With LDA, we obtain for the (10-10) surface plane of Ti$_2$NiAl$_3$ (P6$_3$/mmc) (8.8 Å thin film) a density of states within about 0.2 eV of the Fermi level of 1.151 states/eV per atom, a spin polarisation near the Fermi level of 0.56 % and a largest spin moment on one atom of 0.307 μB. Calculations on neutral antisite gold on the copper sublattice in ZrAuCu$_4$ (F-43m) (24-atom supercell, elemental reference states) with HSE06 (remark: doubtful: it includes the strain energy of another functional's geometry) yield a formation energy of 0.2 eV. Calculations on a neutral O interstitial in HfZr2Zn3 (P4/mmm) (24-atom cell, from the pure elements) with r²SCAN yield a formation energy of -3.7 eV. With r²SCAN, we obtain for the neutral fluorine vacancy in BaO$_2$F (R3m) (32-atom host supercell) a density of states within about 0.4 eV of the Fermi level of 0.754 states/eV per atom. Calculations on TiMo$_2$Ga$_2$ (P4/mbm) with LDA yield a density of states within about 0.2 eV of the Fermi level of 0.415 states/eV per atom. Calculations on the (11-20) surface plane of NaCu$_4$S$_4$ (P-3m1) (7.5 Å thin film) with r²SCAN yield a mean distance to the nearest neighbour of 2.248 Å, a distance between the film's outermost nuclei of 6.240 Å and a shortest distance between two atoms of 2.061 Å. Calculations on a substitutional scandium impurity at the hafnium site in HfSnO$_4$ (I-4m2) (site fraction 1/5) with PBEsol yield a net spin moment of the cell of 0.999 μB and a largest spin moment on one atom of 0.086 μB. Calculations on the (0001) surface of TaAlSi (P3212) (6.7 Å film) with MS-B86bl yield a surface energy of 2.1 J/m2.